Calculated properties

HSE06@PBE gives Zn3SeTe2 (100) [Imm2] (4.2-Å-thick slab) a calculated bandgap of 3.31 eV.
PBE+D3(BJ) predicts that a sheet of CdSbSe3 [C2/m] (1 layer) has a cleaving energy of 0.35 J/m^2.
DFT (PBEsol) predicts that a (11-20) slab of Ni-Fe compound NiFe [R-3m] (7.4-Å-thick slab) has a magnetic moment per atom of 1.71 μB per atom.
DFT (PBEsol) predicts that the (11-20) surface of Y2In [P63/mmc] (8.0 Å film) has an E_vac − EF of 3.63 eV.